Simulation summary

Measurements on BBr3 (P63/m) find a = 6.406, c = 6.864 Å (BCl3 type, 90 K) and a density of 3.41 g/cm³ (hexagonal, calculated from unit cell). We ran HSE06+D3 on boron(III) bromide (P6_3/m) and found that its a-axis length is 6.669 Å, its lattice parameter c is 7.234 Å, its crystallographic density Dx is 2.986 g cm⁻³, its mean nearest-neighbour distance is 1.894 Å, its d_min(B–first shell) is 1.894 Å and its maximum first-shell B–neighbour separation r_max is 1.894 Å.
When In4AlGaP2As4 (Cm) (-1.5% (001) biaxial strain) is calculated with PBE0 (remark: doubtful: the k-mesh, or the interpolation on it, may be too coarse), the calculated min. direct gap is 1.698 eV.
When ZrSn2O6 (P-31m) is calculated with vdW-DF3-opt1, the second-order elastic constant C33 is 221.5 GPa, the second-order elastic constant C44 is 126.8 GPa, the isotropic Poisson ratio (VRH) is 0.288, the vL (polycrystal) is 7.055 km s⁻¹, the aggregate shear-wave velocity VS is 3.851 km s⁻¹ and the Debye characteristic temperature from elastic data is 554.1 K.
We ran revTPSS on ordered Mg0.25Hg0.25Zn0.5Te (P3m1) (-2% (0001) biaxial strain) and found that its calculated energy band gap is 0.63 eV.